DFT results

non-crystalline Sb-S-Ge (36 at.% S and 8 at.% Ge, balance Sb) by r2SCAN+rVV10 (remark: a learned potential made the glass) => density 4.91 g/cm³
amorphous La44Ta25Si21Hf10 oxide by r2SCAN+rVV10 (remark: a learned potential made the glass) => density 6.286 g/cm³, Young's modulus 80.602 GPa, mean coordination of the cations 6.057, mean bond length 2.225 Å, formation energy -3.453 eV/atom
non-crystalline Si22.3Al18.2O34.5N25 by r2SCAN+rVV10 (remark: a learned potential made the glass) => density 2.879 g/cm³, Young's modulus 165.217 GPa, mean coordination of the cations 4.123, mean bond length 1.760 Å, formation energy -2.195 eV/atom
non-crystalline Hf-Nb-O (cation ratio Hf:Nb = 84:16) by r2SCAN+rVV10 (remark: a learned potential made the glass) => density 8.621 g/cm³, Young's modulus 144.447 GPa, mean coordination of the cations 6.352, mean bond length 2.092 Å, formation energy -3.572 eV/atom
non-crystalline Al-Zr-O (cation ratio Al:Zr = 95:5) by r2SCAN+rVV10 (remark: a learned potential made the glass) => density 3.320 g/cm³, Young's modulus 167.389 GPa, mean coordination of the cations 4.675, mean bond length 1.833 Å, formation energy -3.247 eV/atom
amorphous Zr36Hf26La26Mg12 oxide by r2SCAN+rVV10 (remark: a learned potential made the glass) => density 6.57 g/cm³
non-crystalline Sb-Te-Ge (31 at.% Te and 26 at.% Ge, balance Sb) by r2SCAN+rVV10 (remark: a learned potential made the glass) => density 5.84 g/cm³
non-crystalline Al-Ti-Hf-O (cation ratio Al:Ti:Hf = 43:36:21) by r2SCAN+rVV10 (remark: a learned potential made the glass) => density 5.14 g/cm³
amorphous Co78Si11Zr11 by r²SCAN (remark: a learned potential made the glass) => density 8.08 g/cm³
non-crystalline Hf-Si-Al-Zr-O (cation ratio Hf:Si:Al:Zr = 57:27:11:5) by r2SCAN+rVV10 (remark: a learned potential made the glass) => density 6.646 g/cm³, Young's modulus 129.924 GPa, mean coordination of the cations 5.468, mean bond length 1.982 Å, formation energy -3.439 eV/atom
non-crystalline Te-Se-Ga (18 at.% Se and 10 at.% Ga, balance Te) by r2SCAN+rVV10 (remark: a learned potential made the glass) => density 5.488 g/cm³, Young's modulus 20.252 GPa, mean coordination 2.463, mean bond length 2.705 Å, formation energy -0.042 eV/atom
non-crystalline Al-Si-Ta-O (cation ratio Al:Si:Ta = 52:24:24) by a learned potential => density 3.972 g/cm³, number density 72.795 atoms/nm³, mean coordination of the cations 4.503
non-crystalline La-Al-Zr-O (cation ratio La:Al:Zr = 53:41:6) by r2SCAN+rVV10 (remark: a learned potential made the glass) => density 5.21 g/cm³
amorphous Ta78Nb12Hf10 oxide by r2SCAN+rVV10 (remark: a learned potential made the glass) => density 7.16 g/cm³
amorphous Nb40Ta30Ti30 oxide by r2SCAN+rVV10 (remark: a learned potential made the glass) => density 5.34 g/cm³
non-crystalline Te-Sb-Ge-Se (17 at.% Sb, 13 at.% Ge and 11 at.% Se, balance Te) by r2SCAN+rVV10 (remark: a learned potential made the glass) => density 5.544 g/cm³, Young's modulus 20.658 GPa, mean coordination 2.600, mean bond length 2.749 Å, formation energy 0.004 eV/atom
amorphous As45Ge19Se36 by r2SCAN+rVV10 (remark: a learned potential made the glass) => density 4.573 g/cm³, Young's modulus 24.464 GPa, mean coordination 2.833, mean bond length 2.445 Å, formation energy -0.033 eV/atom
amorphous Ti71Zr29 oxide by r2SCAN+rVV10 (remark: a learned potential made the glass) => density 4.43 g/cm³
non-crystalline Te-Ge-Sb-Se (30 at.% Ge, 16 at.% Sb and 6 at.% Se, balance Te) by r2SCAN+rVV10 (remark: a learned potential made the glass) => density 5.58 g/cm³
non-crystalline Se-Ge-Sb (35 at.% Ge and 7 at.% Sb, balance Se) by r2SCAN+rVV10 (remark: a learned potential made the glass) => density 4.680 g/cm³, Young's modulus 21.831 GPa, mean coordination 2.771, mean bond length 2.472 Å, formation energy -0.168 eV/atom
non-crystalline Hf-Sc-Si-Zr-O (cation ratio Hf:Sc:Si:Zr = 53:27:11:9) by r2SCAN+rVV10 (remark: a learned potential made the glass) => density 6.847 g/cm³, Young's modulus 128.099 GPa, mean coordination of the cations 5.944, mean bond length 2.068 Å, formation energy -3.632 eV/atom
non-crystalline Si31.3Ca11.6O23.4N33.7 by r2SCAN+rVV10 (remark: a learned potential made the glass) => density 2.887 g/cm³, Young's modulus 135.963 GPa, mean coordination of the cations 4.527, mean bond length 1.974 Å, formation energy -1.964 eV/atom
amorphous Fe45B30Co25 by r²SCAN (remark: a learned potential made the glass) => density 7.46 g/cm³
a-Fe-Zr-C (17 at.% Zr and 9 at.% C, balance Fe) by r²SCAN (remark: a learned potential made the glass) => density 7.26 g/cm³